DFT results

| Compound | Symmetry | System | Theory | Result |
|---|---|---|---|---|
| K2NiF4-type Rb$_{2}$CdCl$_{4}$ | - | (101) facet, outermost layer half a plane of Cl, subsurface Rb | r2SCAN+rVV10 | perpendicular relaxation of the outermost chlorine atoms away from the slab's central plane 0.09 Å |
| Ho$_{2}$FeC$_{4}$ | Ibam, orthorhombic | (011) facet, outermost layer C, subsurface HoC | r2SCAN | perpendicular relaxation of the outermost carbon atoms away from the slab's central plane -0.20 Å |
| monoclinic Gd$_{2}$O$_{3}$ | - | (010) facet, outermost layer Gd$_{2}$O$_{3}$, subsurface Gd$_{2}$O$_{3}$ | r2SCAN | perpendicular relaxation of the outermost gadolinium atoms away from the slab's central plane -0.12 Å |
| Y$_{2}$RhSi$_{2}$ | C2/m, monoclinic | (001) facet, outermost layer Y, subsurface Si | r2SCAN | perpendicular relaxation of the outermost yttrium atoms away from the slab's central plane -0.02 Å |
| Ba3Al2Se6 | C2/c | (001) surface, ending in Ba over Se | r2SCAN+rVV10 | perpendicular relaxation of the outermost barium atoms away from the slab's central plane -0.76 Å |
| La$_{2}$Ti$_{2}$O$_{7}$ | P2$_{1}$, monoclinic | (001) facet, outermost layer O, subsurface O, La, O, O and La | r2SCAN | perpendicular relaxation of the outermost oxygen atoms away from the slab's central plane -0.13 Å |
| Co$_{6}$Si$_{2}$B | P$\bar{6}$2m, hexagonal | (0001) facet, outermost layer half a plane of Co$_{3}$B, subsurface Co$_{3}$Si$_{2}$ | r2SCAN | perpendicular relaxation of the outermost cobalt atoms away from the slab's central plane -0.17 Å; perpendicular relaxation of the outermost boron atoms away from the slab's central plane -0.19 Å |
| SrCu2(BO3)2 | I-42m | (001) surface, ending in half a plane of Sr over CuO | r2SCAN | perpendicular relaxation of the outermost strontium atoms away from the slab's central plane -0.23 Å |
| Os4Al13 | C2/m | (001) surface, ending in half a plane of Al over Al and Al | r2SCAN | perpendicular relaxation of the outermost aluminum atoms away from the slab's central plane -0.07 Å |
| rutile-type CrO$_{2}$ | - | (110) facet, outermost layer O, subsurface Cr$_{2}$O$_{2}$ | r2SCAN | perpendicular relaxation of the outermost oxygen atoms away from the slab's central plane 0.00 Å |
| C15 ZrMo$_{2}$ | Fd$\bar{3}$m, cubic | (100) facet, outermost layer half a plane of Mo, subsurface Zr | r2SCAN | perpendicular relaxation of the outermost molybdenum atoms away from the slab's central plane -0.22 Å |
| SmSF | P4/nmm, tetragonal | (001) facet, outermost layer S, subsurface Sm | r2SCAN | perpendicular relaxation of the outermost sulfur atoms away from the slab's central plane 0.08 Å |
| 3R-CaGe$_{2}$ | - | (0001) facet, outermost layer half a plane of Ca, subsurface Ge | r2SCAN | perpendicular relaxation of the outermost calcium atoms away from the slab's central plane -0.24 Å |
| Li$_{2}$Ag$_{4}$P$_{6}$O$_{18}$·2H$_{2}$O | P$\bar{1}$, triclinic | (101) facet, outermost layer H, subsurface half a plane of O, Li, AgH, O and O | r2SCAN | perpendicular relaxation of the outermost hydrogen atoms away from the slab's central plane 0.09 Å |
| Al$_{2}$IrO$_{6}$ | P4$_{2}$/mnm, tetragonal | (100) facet, outermost layer O (out of 3 O), subsurface 2 O (out of 3 O) and Al$_{2}$Ir | r2SCAN | perpendicular relaxation of the outermost oxygen atoms away from the slab's central plane 0.00 Å |
| Ba3NiIr2O9 | P63/mmc | (10-10) surface, ending in half a plane of Ba2Ni2 over O | r2SCAN | perpendicular relaxation of the outermost barium atoms away from the slab's central plane -0.13 Å; perpendicular relaxation of the outermost nickel atoms away from the slab's central plane -0.69 Å |
| Tl$_{2}$MnF$_{5}$·H$_{2}$O | Cmcm, orthorhombic | (110) facet, outermost layer half a plane of Tl, subsurface O | r2SCAN+U+rVV10 | perpendicular relaxation of the outermost thallium atoms away from the slab's central plane -0.21 Å |
| YAg2In | Fm-3m | (111) surface, ending in half a plane of In over Ag | r2SCAN | perpendicular relaxation of the outermost indium atoms away from the slab's central plane -0.27 Å |
| PbTi$_{3}$O$_{7}$ | P2$_{1}$/m, monoclinic | (001) facet, outermost layer O, subsurface O and Ti | r2SCAN | perpendicular relaxation of the outermost oxygen atoms away from the slab's central plane -0.23 Å |
| CuAg$_{5}$ | P4/mmm, tetragonal | (100) facet, outermost layer half a plane of CuAg$_{2}$, subsurface 3 Ag | r2SCAN | perpendicular relaxation of the outermost copper atoms away from the slab's central plane -0.41 Å; perpendicular relaxation of the outermost silver atoms away from the slab's central plane -0.18 Å |
| Ba$_{2}$LaInTe$_{5}$ | Cmc2$_{1}$, orthorhombic | (100) facet, outermost layer Ba$_{2}$LaInTe$_{5}$, subsurface Ba$_{2}$LaInTe$_{5}$ | r2SCAN+rVV10 | perpendicular relaxation of the outermost barium atoms away from the slab's central plane -0.25 Å; perpendicular relaxation of the outermost lanthanum atoms away from the slab's central plane -0.18 Å; perpendicular relaxation of the outermost indium atoms away from the slab's central plane -0.45 Å |
| CuSbSe | Pnma, orthorhombic | (201) facet, outermost layer Cu, subsurface Sb | r2SCAN | perpendicular relaxation of the outermost copper atoms away from the slab's central plane -0.79 Å |
| monoclinic BiScO$_{3}$ | - | (20$\bar{1}$) facet, outermost layer half a plane of Sc, subsurface Bi | r2SCAN | perpendicular relaxation of the outermost scandium atoms away from the slab's central plane -0.37 Å |
| Ti$_{5}$GaSb$_{2}$ | I4/mcm, tetragonal | (100) facet, outermost layer Ti, subsurface Sb | r2SCAN | perpendicular relaxation of the outermost titanium atoms away from the slab's central plane -0.35 Å |